Simulation summary

We ran harmonic transition-state theory on RPBE//rev-vdW-DF2 on AlI<sub>3</sub>(ads) → AlI<sub>2</sub>(ads) + I(ads) on Al-terminated Al<sub>3</sub>Ti(110), CH<sub>3</sub>-precovered at 8.6 nm⁻² (1.4 nm² cell) (remark: the layer has a lower arrangement that the search missed; the layer is metastable; only an estimate, as no saddle converged; may be too fast, as any rise to the separated fragments isn't counted) and found that its log10 of the reaction probability per collision from the gas (300 °C, if the layer doesn't block it) is -43.3.

When a regular Si-N bond near the interface of nitrided SiO2 on the polar faces of 4H-SiC (0.3 Å into the amorphous SiO2 from interface 1, the Si face, (0001), of 4H-SiC against nitrided SiO2, total charge 0, reaction: Si-N + HF → Si-F + H-N) is calculated with RPBE (remark: one path at one site in one model; an end point may not be fully relaxed; more than one step, with one saddle converged; not checked against measurements), the reverse barrier is 0.63 eV.